Calculated properties

C3H14N2O11S2U [P2/c, no. 13] / r²SCAN+rVV10 shifted to the HSE06 gap / refractive index at long wavelengths: 1.63 / electronic permittivity: 2.67 / refractive index at 589 nm: 1.65 / birefringence at long wavelengths: 0.062 / birefringence at 589 nm: 0.059 / Abbe number: 45
Gd2MoO6 [C2/c] / r²SCAN shifted to the HSE06 gap / refractive index at long wavelengths: 2.16 / electronic permittivity: 4.66 / refractive index at 589 nm: 2.22 / birefringence at long wavelengths: 0.093 / birefringence at 589 nm: 0.106 / Abbe number: 25